PBE-D3(BJ) run on ATS-type SiO₂ molecular sieve at 8 bar and 300 K finished: energy relative to quartz = 10.2 kJ/mol per T
PBE-D3(BJ) run on ATS-type GeO₂ molecular sieve at 2 bar and 270 K finished: energy relative to quartz = 13.8 kJ/mol per T